Computed values

When NaV4O10 [P-1] is calculated with r2SCAN+U, the mean electron effective mass is 7.70 electron masses.

We ran DFT (r2SCAN) on Ca3NS [C2/c] and found that its mean electron effective mass is 2.40 electron masses.

We ran r2SCAN+rVV10 on O [Fmmm] and found that its mean electron effective mass is 3.10 electron masses.

When Sr4PaN4 [C2/m] is calculated with r2SCAN+rVV10, the mean electron effective mass is 3.40 electron masses.

We ran DFT (r2SCAN) on NaMn5S8 [P1] and found that its mean electron effective mass is 1.70 electron masses.

We ran r2SCAN+U+rVV10 on LiFe2Br8 [P-1] and found that its mean electron effective mass is 45.00 electron masses.

When Rb2CePuSe4 [P2/m] is calculated with r2SCAN+rVV10, the mean electron effective mass is 12.00 electron masses.